First-principles data

1. ordered Ga$_{0.75}$Al$_{0.25}$P [#215], zinc on the gallium site (Zn$_{Ga}$), ordered alloy, chemical potentials referenced to the elemental phases: HSE06 (remark: not checked against measurements) energy of defect formation with the Fermi level at the gap centre 0.46 eV, energetically most favorable charge state, Fermi level halfway between VBM and CBM -1 e, ΔE$_{f}$(q = -1) with the Fermi energy at the VBM 1.61 eV
2. Ga7AlAs8 [F-43m], Na on Ga's site, an ordered alloy, on the 24g site with 4 As neighbours at a mean 2.46 Å, with the pure elements as reservoirs: rev-vdW-DF2 with HSE06 band edges (remark: a lower state may be missing; not checked against measurements) energy of defect formation with the Fermi level at the gap centre 2.10 eV, energetically most favorable charge state, Fermi level halfway between VBM and CBM -2 e